DFT results

crystal, space group, case, functional, minimum H-Ti distance [Å], minimum H-Si distance [Å], shortest distance from H to any Si site of the undistorted host lattice [Å]
C2SiTi3, P63/mmc, "interstitial H (H(i)), most stable site, H next to 2 Ti and 3 Si", r2SCAN meta-GGA, 1.98, 2.04, 1.77